DFT results

* platinum(IV) sulfide (space group R-3m, #166), at 8 GPa: HSE06+D3 lattice constant a 3.439 Å, lattice constant c 16.66 Å, density 7.566 g/cm³, mean distance to the nearest neighbour 2.341 Å, shortest distance from Pt to its first shell of neighbours 2.341 Å, longest distance from Pt to its first shell of neighbours 2.341 Å [expt.: PtS2 (hexagonal, P-3m1) at ambient pressure: density = 7.66 g/cm³ (powder)]
* BiAg<sub>3</sub>Se<sub>4</sub> (space group P-43m, #215): SG4 (remark: without LO-TO splitting) top optical phonon 174 cm⁻¹